Calculated properties

## Pt2GeSi (space group Pmc21), +1.5% shear strain between [100] and [001]
PET-OMAD-S (machine-learned potential) results
energy relative to the unstrained structure: 0.514 meV/atom
shear stress σ_s: 0.721 GPa

## InGaPSb (space group P3m1, #156), +2.4% (0001) biaxial strain, out-of-plane dimension fixed
GGA-PBEsol results
energy relative to the unstrained structure: 12.85 meV/atom
mean in-plane normal stress in the tension-positive convention: 3.092 GPa

## HfTaSe4, nanosheet, biaxially strained in plane by -3%
PET-OMat-S (machine-learned potential) results
energy relative to the unstrained structure: 18.97 meV/atom
average in-plane stress (tensile positive): -2.774 N/m

## HfPtSe4 (space group C2/m, #12), (100) in-plane biaxial strain of +1%
r2SCAN+rVV10 results
energy relative to the unstrained structure: 1.694 meV/atom
mean in-plane normal stress in the tension-positive convention: 1.206 GPa

## orthorhombic NiGe (space group Pnma, #62), +1.5% (001) biaxial strain, out-of-plane dimension fixed
PET-OMAD-S (machine-learned potential) results
energy relative to the unstrained structure: 6.211 meV/atom
mean in-plane normal stress in the tension-positive convention: 4.879 GPa

## ordered NaBr0.25Cl0.75 (space group Pm-3m, #221), (001) in-plane biaxial strain of +1.5%
r2SCAN+D3(BJ) results
energy relative to the unstrained structure: 5.111 meV/atom
mean in-plane normal stress in the tension-positive convention: 1.242 GPa

## zinc-blende CdTe (space group F-43m, #216), (110) in-plane biaxial strain of +1%
GGA-PBEsol results
energy relative to the unstrained structure: 1.219 meV/atom
mean in-plane normal stress in the tension-positive convention: 0.660 GPa

## α-Si3N4 (space group P31c, #159), -3% (0001) biaxial strain, out-of-plane dimension fixed
PET-OMat-S (machine-learned potential) results
energy relative to the unstrained structure: 33.47 meV/atom
mean in-plane normal stress in the tension-positive convention: -17.62 GPa

## WSSe, sheet, +3% biaxial strain in its plane
GGA-PBEsol results
energy relative to the unstrained structure: 26.03 meV/atom
average in-plane stress (tensile positive): 4.486 N/m

## ScGa2AlO6 (space group Cm, #8), (100) in-plane biaxial strain of -1.5%
GGA-PBE results
energy relative to the unstrained structure: 3.540 meV/atom
mean in-plane normal stress in the tension-positive convention: -3.424 GPa

## ordered Cs0.5Rb0.5Cl (space group P-3m1, #164), (0001) in-plane biaxial strain of +1%
GGA-PBEsol results
energy relative to the unstrained structure: 0.450 meV/atom
mean in-plane normal stress in the tension-positive convention: 0.248 GPa

## WMo3S7Te (space group P3m1, #156), (0001) in-plane biaxial strain of +1%
GFN1-xTB (tight binding) results
energy relative to the unstrained structure: 2.161 meV/atom
mean in-plane normal stress in the tension-positive convention: 1.904 GPa

## ordered Sn0.5Ge0.3Si0.2 (space group Cm, #8), +1% (001) biaxial strain, out-of-plane dimension fixed
GFN1-xTB (tight binding) results
energy relative to the unstrained structure: 2.601 meV/atom
mean in-plane normal stress in the tension-positive convention: 1.459 GPa

## In4SbAs3 (space group P-43m), +2% biaxial strain in the (001) plane
MACE-MPA-0 (machine-learned potential) results
energy relative to the unstrained structure: 3.676 meV/atom
mean in-plane normal stress in the tension-positive convention: 0.934 GPa

## MnFeCo2Ni4 (space group Pmm2, #25), uniaxially strained by +3.6% along [001]
MACE-MPA-0 (machine-learned potential) results
energy relative to the unstrained structure: 8.051 meV/atom
σ (uniaxial, tension positive): 6.447 GPa

## GaAlAsSb (space group R3m, #160), (0001) in-plane biaxial strain of +1.5%
PBE+D3(BJ) results
remark: doubtful: it includes the strain energy of another functional's geometry
energy relative to the unstrained structure: 1.619 meV/atom

## CrB-type YSi (space group Cmcm, #63), (100) in-plane biaxial strain of +2.4%
MACE-MPA-0 (machine-learned potential) results
energy relative to the unstrained structure: 11.85 meV/atom
mean in-plane normal stress in the tension-positive convention: 3.545 GPa

## AgO4I (space group I-42m, #121), (001) in-plane biaxial strain of +2.4%
PET-OMAD-S+D3(BJ) (machine-learned potential) results
energy relative to the unstrained structure: 4.110 meV/atom
mean in-plane normal stress in the tension-positive convention: 1.732 GPa

## Si2GeSn (space group Cm), -0.5% uniaxial strain along [100]
GFN1-xTB (tight binding) results
energy relative to the unstrained structure: 0.085 meV/atom
σ (uniaxial, tension positive): -0.304 GPa

## RbNaH2O2 (space group Pm), -3% uniaxial strain along [001]
SevenNet-0 (machine-learned potential) results
energy relative to the unstrained structure: 1.503 meV/atom
σ (uniaxial, tension positive): -0.961 GPa

## wurtzite AlN (space group P63mc, #186), +3.6% (0001) biaxial strain, out-of-plane dimension fixed
PBE+D4 results
energy relative to the unstrained structure: 40.01 meV/atom
mean in-plane normal stress in the tension-positive convention: 16.14 GPa

## MgZnAl4O8 (space group F-43m, #216), ε = -3% along [001], all other strain components zero
MACE-MPA-0 (machine-learned potential) results
energy relative to the unstrained structure: 7.858 meV/atom
σ (uniaxial, tension positive): -8.708 GPa

## Hf3N2 (space group R3m), +1.5% biaxial strain in the (0001) plane
MACE-MPA-0 (machine-learned potential) results
energy relative to the unstrained structure: 8.084 meV/atom
mean in-plane normal stress in the tension-positive convention: 6.077 GPa

## SrB6 (space group Pm-3m), -0.8% uniaxial strain along [110]
PET-OMAD-S (machine-learned potential) results
energy relative to the unstrained structure: 0.538 meV/atom
σ (uniaxial, tension positive): -2.013 GPa

## InGaSb2 (space group P3m1), +3% uniaxial strain along [1-100], other dimensions held
GGA-PBE results
energy relative to the unstrained structure: 6.229 meV/atom
σ (uniaxial, tension positive): 1.970 GPa

## In2NAs (space group P3m1, #156), (0001) in-plane biaxial strain of +1%
MACE-MPA-0 (machine-learned potential) results
energy relative to the unstrained structure: 1.626 meV/atom
mean in-plane normal stress in the tension-positive convention: 1.185 GPa

## CdZnSn2O6 (space group R3), +0.5% biaxial strain in the (0001) plane
SevenNet-0 (machine-learned potential) results
energy relative to the unstrained structure: 0.539 meV/atom
mean in-plane normal stress in the tension-positive convention: 1.364 GPa

## ordered Al0.75In0.25 (space group I4/mmm, #139), (001) in-plane biaxial strain of +1%
LDA results
remark: doubtful: the k-mesh, or the interpolation on it, may be too coarse
energy relative to the unstrained structure: 0.631 meV/atom
mean in-plane normal stress in the tension-positive convention: 0.380 GPa

## GeSi5N8 (space group I-4), +1.5% uniaxial strain along [110]
LDA results
energy relative to the unstrained structure: 2.492 meV/atom
σ (uniaxial, tension positive): 5.656 GPa

## YNbO4 (space group P2/c), +2.4% biaxial strain in the (001) plane, other dimensions held
GGA-PBEsol results
energy relative to the unstrained structure: 14.13 meV/atom
mean in-plane normal stress in the tension-positive convention: 7.521 GPa

## PHF2 (space group P212121, #19), (001) in-plane biaxial strain of -2.25%
PET-OMat-S+D3(BJ) (machine-learned potential) results
energy relative to the unstrained structure: 1.244 meV/atom
mean in-plane normal stress in the tension-positive convention: -0.709 GPa

## Sc2InGaO6 (space group R3), +1.5% biaxial strain in the (0001) plane, other dimensions held
MACE-MPA-0 (machine-learned potential) results
energy relative to the unstrained structure: 6.737 meV/atom
mean in-plane normal stress in the tension-positive convention: 5.894 GPa